Ba3AuP (space group P2_1/m, no. 11) by r²SCAN+rVV10 → states at the Fermi level per eV per atom of its element (Ba 5d) 0.62, states at the Fermi level per eV per atom of its element (Au 5d) 0.016, states at the Fermi level per eV per atom of its element (P 3p) 0.20
SbH3SO4F6 (space group P-1, no. 2) by r²SCAN+rVV10 → mean Bader basin volume (Sb) 8.1 Å³, mean Bader basin volume (H) 1.2 Å³, mean Bader basin volume (S) 3.6 Å³, mean Bader basin volume (O) 16.1 Å³, mean Bader basin volume (F) 15.0 Å³
C20H30MnN16O4S2 (space group P-1, no. 2) by r²SCAN+rVV10 → elastic constant (C11) 17.2 GPa, elastic constant (C12) 11.5 GPa, elastic constant (C13) 12.1 GPa, elastic constant (C22) 21.1 GPa, elastic constant (C23) 13.0 GPa, elastic constant (C33) 28.7 GPa
Mg5AgIn2Ga2 (space group P4/mbm, no. 127) by r2SCAN → interband ε2 (0.5 eV) 200, interband ε2 (0.75 eV) 105, interband ε2 (1 eV) 68, interband ε2 (1.25 eV) 46, interband ε2 (1.5 eV) 29, interband ε2 (2 eV) 18